DFT results

According to r2SCAN+rVV10, Se substituting for S in free-standing monolayer 2H-MoS2 (remark: not checked against measurements) has a neutral formation energy referenced to solid Se and α-S of 0.36 eV. According to HSE06, Hf on Mo's site in free-standing monolayer 2H-MoTe2 (remark: a lower bound, as the guest's own compounds aren't counted; not checked against measurements) has a formation energy E_f of the neutral defect in the Mo-rich limit, relative to hcp Hf of -0.73 eV and a formation energy E_f of the neutral defect in the Te-rich limit, relative to hcp Hf of -1.73 eV. According to HSE06, Ta_W–V_Se complex in free-standing monolayer 2H-WSe2 (remark: not checked against measurements) has a formation energy when neutral (from bcc Ta, bcc W and solid Se) of 2.10 eV. At the r2SCAN+rVV10 level, substrate-free 1L 2H-WS2 with one N adatom (remark: the same atoms are lower as another defect; not checked against measurements) shows a ΔHf(q = 0) vs N2 gas of 3.87 eV. According to HSE06, B-site In substitutional in a freestanding hexagonal BN sheet (remark: depends on the cell's size; not checked against measurements) has a neutral formation energy referenced to solid In and α-B of 6.87 eV. According to r2SCAN+rVV10, Sb_S defect in a free-standing 1T-SnS2 monolayer (remark: a lower bound, as the guest's own compounds aren't counted; not checked against measurements) has a neutral defect formation energy under Sn-rich conditions, with μ_Sb referenced to solid Sb of 1.72 eV and a neutral defect formation energy under S-rich conditions, with μ_Sb referenced to solid Sb of 2.41 eV. At the HSE06 level, vanadium on Mo's site beside an adatom of H in free-standing monolayer 2H-MoSe2 (remark: the same atoms are lower as another defect; a hybrid suits the metal reservoir poorly; a lower bound, as the guest's own compounds aren't counted; not checked against measurements) shows a neutral-state formation energy ΔHf (Mo-rich limit, V in equilibrium with bcc V and H with H2 gas) of 0.67 eV and a neutral-state formation energy ΔHf (Se-rich limit, V in equilibrium with bcc V and H with H2 gas) of -1.64 eV.